First-principles data

Nb6CP2 (C2/m), Ta substituting for Nb (14-fold site), 1 in 18 by rMS-RPBEl -> DOS within ~0.4 eV of E<sub>F</sub> 0.441 states/eV per atom
tetragonal Ni<sub>2</sub>Rh<sub>4</sub>Ti<sub>2</sub>B (I4/mmm), Hf-for-Ti substitution, substituted fraction x = 1/8 by r2SCAN+rVV10+SOC -> DOS within ~0.4 eV of E<sub>F</sub> 0.535 states/eV per atom
1T-niobium(IV) sulfide by r2SCAN -> DOS within ~0.4 eV of E<sub>F</sub> 0.518 states/eV per atom
orthorhombic Cu<sub>2</sub>LaSb<sub>2</sub>S<sub>2</sub>O<sub>4</sub> (Fmmm) by vdW-DF-cx -> DOS within ~0.4 eV of E<sub>F</sub> 0.367 states/eV per atom
monoclinic WNbS<sub>3</sub>Se (Pm), neutral Nb-site vacancy, 36-atom supercell by r2SCAN+D3(BJ)+SOC -> DOS within ~0.4 eV of E<sub>F</sub> 0.436 states/eV per atom
rhombohedral AuPd<sub>3</sub>P<sub>8</sub> (R-3), S-for-P substitution (next to 1 P and 3 Pd), 3.12% S substitution by TASK -> DOS within ~0.4 eV of E<sub>F</sub> 0.355 states/eV per atom
δ-MoN (P63mc), Re substituting for Mo (site 1 of 2), 1 in 16 by rev-vdW-DF2 -> DOS within ~0.4 eV of E<sub>F</sub> 0.374 states/eV per atom
cubic Cu<sub>2</sub>Ti<sub>3</sub>O (P4<sub>1</sub>32), Ni-for-Cu substitution, substituted fraction x = 1/8 by r2SCAN -> DOS within ~0.4 eV of E<sub>F</sub> 0.910 states/eV per atom